Simulation summary

## Bi3InS3Se3 (R3m)
PET-OMAD-S+D3(BJ) (machine-learned potential) results
formation energy from the elements: -0.47 eV/atom

## ordered W0.5Mo0.5S1.75Se0.25 (P3m1)
LDA results
calculated band gap E_g: 0.61 eV

## GeBiSbS4 (I-4m2)
LDA results
cell volume per atom: 22.9 Å^3/atom

## ReSTe (P63mc)
PBE+D3(BJ) results
elastic stiffness coefficient c33: 70.36 GPa
elastic stiffness coefficient c44: 21.79 GPa